Q: What does r2SCAN give for the (111) surface of barium hexatitanate (space group P-1)?
A: The surface energy is 0.87 J/m².

Task: estimate the r2SCAN result for the (310) surface of zinc germanate (space group Pnma).
Answer: surface energy 0.85 J/m²

Task: estimate the r2SCAN result for the (131) surface of Ni5B3 (space group Cmcm) (no spin).
Answer: surface energy 1.96 J/m²

Task: estimate the r2SCAN result for the (100) surface of Ta8Au (space group I4/mmm).
Answer: surface energy 2.73 J/m²

Q: What does r2SCAN give for the (110) surface of NiZnAl4 (space group I41/amd) (without spin polarization)?
A: The surface energy is 1.43 J/m².

Q: What does r²SCAN+rVV10 give for the (201) surface of Bi2In4S9 (space group P21/m) (remark: perhaps lowered by a distortion)?
A: The surface energy is 0.53 J/m².

Task: estimate the r²SCAN+rVV10 result for the (001) surface of Ca5Sb2Te2 (space group Cmce).
Answer: surface energy 0.73 J/m²

Task: estimate the r2SCAN result for the (001) surface of HgIn4Se3 (space group Pmn21).
Answer: surface energy 0.26 J/m²

Q: What does r2SCAN give for the (0001) surface of Sc3Rh4Zn (space group R-3m)?
A: The surface energy is 2.02 J/m².

Q: What does r2SCAN give for the (015) surface of NbCo2B4 (space group Immm) (without spin polarization)?
A: The surface energy is 2.96 J/m².

Task: estimate the r²SCAN+rVV10 result for the (010) surface of BaGa2SiSe6 (space group P1).
Answer: surface energy 0.47 J/m²

Q: What does r²SCAN+rVV10 give for the (111) surface of Re4As5S4 (space group F-43m)?
A: The surface energy is 1.15 J/m².